Simulation summary

| formula | symmetry | case | functional | remark | result |
|---|---|---|---|---|---|
| FrRb2TaTe4 | I-42m | (001) surface, 9.2 Å film | DFT-r2SCAN | - | computed smallest direct gap 1.744 eV |
| Sn4Ge4Se5Te3 | Pm | - | PET-MAD-S 1.6 (machine-learned potential) | doubtful: it includes the strain energy of another functional's geometry | formation enthalpy -0.23 eV atom⁻¹ |